Formula	Space group	Method	Result	experiment
H1 Mg8 N6 Na2 P8 Rb1 Th6	R3m, rhombohedral	r²SCAN+rVV10	mass per unit volume 5.29 g cm⁻³; energy above the convex hull of competing phases 7 meV per atom; atomisation energy per atom 4.88 eV per atom	-
Be1 I4 Pd1	Ibam, orthorhombic	r2SCAN meta-GGA	mass per unit volume 4.25 g cm⁻³; energy above the convex hull of competing phases 24 meV per atom; atomisation energy per atom 2.61 eV per atom	-
Ge2 V1	P6222, hexagonal	r²SCAN+rVV10	mass per unit volume 7.59 g cm⁻³; energy above the convex hull of competing phases 66 meV per atom; atomisation energy per atom 4.52 eV per atom; N(E_F) 0.38 per eV per atom	-
La2MgSiN4	P21/m	r²SCAN+rVV10	mass per unit volume 5.85 g cm⁻³; energy above the convex hull of competing phases 19 meV per atom; atomisation energy per atom 5.79 eV per atom	-
Hf1 O8 Pb3	P-421m, tetragonal	r2SCAN meta-GGA	mass per unit volume 9.39 g cm⁻³; atomisation energy per atom 4.77 eV per atom	-
C2 Ni1 Ra1	P4/nmm, tetragonal	r2SCAN meta-GGA	mass per unit volume 5.72 g cm⁻³; energy above the convex hull of competing phases 0 meV per atom; atomisation energy per atom 5.39 eV per atom	-
Bi1 Li7 Se2	C2/m, monoclinic	r2SCAN meta-GGA	mass per unit volume 3.73 g cm⁻³; energy above the convex hull of competing phases 45 meV per atom; atomisation energy per atom 2.90 eV per atom	-
Hf4TiTa2C6O2	P-3m1	r2SCAN meta-GGA	mass per unit volume 11.14 g cm⁻³; atomisation energy per atom 7.94 eV per atom; N(E_F) 0.15 per eV per atom	-
La2 O2 Te1	Amm2, orthorhombic	r2SCAN meta-GGA	mass per unit volume 6.04 g cm⁻³; atomisation energy per atom 6.41 eV per atom	-
Al2 B1 Mn1	Pmmn, orthorhombic	r2SCAN meta-GGA	mass per unit volume 4.14 g cm⁻³; energy above the convex hull of competing phases 44 meV per atom; atomisation energy per atom 4.36 eV per atom; N(E_F) 0.36 per eV per atom	-
Ge3 La3 Sr2	P63/mcm, hexagonal	r²SCAN+rVV10	mass per unit volume 5.41 g cm⁻³; energy above the convex hull of competing phases 53 meV per atom; atomisation energy per atom 4.37 eV per atom; N(E_F) 0.08 per eV per atom	-
B8 Hf5 Tl2	P-6m2, hexagonal	r2SCAN meta-GGA	mass per unit volume 12.18 g cm⁻³; energy above the convex hull of competing phases 36 meV per atom; atomisation energy per atom 6.52 eV per atom; N(E_F) 0.31 per eV per atom	-
Au3 Li1 O6 Ti2	C2/m, monoclinic	r2SCAN meta-GGA	mass per unit volume 8.96 g cm⁻³; atomisation energy per atom 5.17 eV per atom	-
Ca6 Mg23	Fm-3m, cubic	DFT (PBEsol)	mass per unit volume 1.75 g cm⁻³; energy above the convex hull of competing phases 10 meV per atom; N(E_F) 0.61 per eV per atom	-
Pd5Hg	C2/m	DFT-LDA	mass per unit volume 13.63 g cm⁻³; energy above the convex hull of competing phases 23 meV per atom; N(E_F) 1.35 per eV per atom	-
Be1 Si1 Zr1	P63/mmc, hexagonal	r2SCAN meta-GGA	mass per unit volume 4.89 g cm⁻³; atomisation energy per atom 5.50 eV per atom; N(E_F) 0.136 per eV per atom	density = 4.95 g/cm³ (filled NiAs type, X-ray diffraction)
C3 Ga2 Ge4 Ti4 V2	Cmc21, orthorhombic	r2SCAN meta-GGA	mass per unit volume 6.04 g cm⁻³; energy above the convex hull of competing phases 53 meV per atom; atomisation energy per atom 5.39 eV per atom; N(E_F) 0.30 per eV per atom	-
Al2Mo3O12	R-3c	r2SCAN meta-GGA	mass per unit volume 3.25 g cm⁻³; energy above the convex hull of competing phases -26 meV per atom; atomisation energy per atom 5.88 eV per atom	-
Cu2 Ge1 S3	Imm2, orthorhombic	r2SCAN meta-GGA	mass per unit volume 4.47 g cm⁻³; energy above the convex hull of competing phases 11 meV per atom; atomisation energy per atom 3.83 eV per atom	Cu2 Ge1 S3 (α, tetragonal): density = 4.46 g/cm³ (experimental)
V5Ru	Cmmm	r2SCAN meta-GGA	mass per unit volume 7.48 g cm⁻³; energy above the convex hull of competing phases 10 meV per atom; atomisation energy per atom 5.19 eV per atom; N(E_F) 0.96 per eV per atom	-
Al3 Ba1 Li1 N4	P-1, triclinic	r²SCAN+rVV10	mass per unit volume 4.33 g cm⁻³; energy above the convex hull of competing phases 21 meV per atom; atomisation energy per atom 5.16 eV per atom	-
Bi3 S6 Sb1	Pc, monoclinic	r²SCAN+rVV10	mass per unit volume 6.26 g cm⁻³; energy above the convex hull of competing phases 3 meV per atom; atomisation energy per atom 3.31 eV per atom	-
Sc3RhS6	C2/c	r²SCAN+rVV10	mass per unit volume 3.59 g cm⁻³; energy above the convex hull of competing phases 46 meV per atom; atomisation energy per atom 5.47 eV per atom	-
Al2 Ru3	I4/mmm, tetragonal	r2SCAN meta-GGA	mass per unit volume 8.90 g cm⁻³; energy above the convex hull of competing phases 39 meV per atom; atomisation energy per atom 5.75 eV per atom; N(E_F) 0.56 per eV per atom	-
Ba1 Be12 Cu1	Fm-3c, cubic	r2SCAN meta-GGA	mass per unit volume 3.29 g cm⁻³; energy above the convex hull of competing phases 97 meV per atom; atomisation energy per atom 3.62 eV per atom; N(E_F) 0.17 per eV per atom	-
B2 O6 Sr3	R-3c, rhombohedral	r2SCAN meta-GGA	mass per unit volume 4.26 g cm⁻³; energy above the convex hull of competing phases -80 meV per atom; atomisation energy per atom 6.26 eV per atom	-
CsNa2CaPt6B2	P6/mmm	r2SCAN meta-GGA	mass per unit volume 10.69 g cm⁻³; energy above the convex hull of competing phases 59 meV per atom; atomisation energy per atom 4.81 eV per atom; N(E_F) 0.31 per eV per atom	-
In2 Rb2 Ru8 Sn5 Ta3	P4/mmm, tetragonal	r²SCAN+rVV10	mass per unit volume 10.36 g cm⁻³; energy above the convex hull of competing phases 49 meV per atom; atomisation energy per atom 5.45 eV per atom; N(E_F) 0.23 per eV per atom	-
As1 Li1 Mo1 O6	Pna21, orthorhombic	r²SCAN+rVV10	mass per unit volume 4.51 g cm⁻³; energy above the convex hull of competing phases 20 meV per atom; atomisation energy per atom 4.98 eV per atom	density = 4.35 g/cm³ (directly measured density)
Ba7 Cs1 Hf8 N16	Amm2, orthorhombic	r2SCAN meta-GGA	mass per unit volume 7.86 g cm⁻³; energy above the convex hull of competing phases 47 meV per atom; atomisation energy per atom 5.93 eV per atom; N(E_F) 0.27 per eV per atom	-
Y2Pd5Si2	P4/mmm	r2SCAN meta-GGA	mass per unit volume 8.25 g cm⁻³; energy above the convex hull of competing phases 75 meV per atom; atomisation energy per atom 5.13 eV per atom; N(E_F) 0.51 per eV per atom	-
K1 O5 V2	C2/m, monoclinic	r2SCAN meta-GGA	mass per unit volume 3.65 g cm⁻³; atomisation energy per atom 5.62 eV per atom	-